Within r2SCAN+rVV10 with HSE06 band edges, Bi2MoO6(100) with a Ga2AsP(112) [zincblende (110)] overlayer is found to have an E_v(Ga2AsP) - E_v(Bi2MoO6) of 2.59 eV and an E_c(Ga2AsP) - E_c(Bi2MoO6) of 1.31 eV.
Si2CN4(100) with a RbHgF3(100) overlayer was studied in r2SCAN+rVV10 with HSE06 band edges, where its E_v(RbHgF3) - E_v(Si2CN4) equals -0.168 eV and its E_c(RbHgF3) - E_c(Si2CN4) equals -3.71 eV.